Calculated properties

## Sr2NiCu in R3m
HSE results
remark: doubtful
mean Fermi velocity: 4.499 10⁵ m/s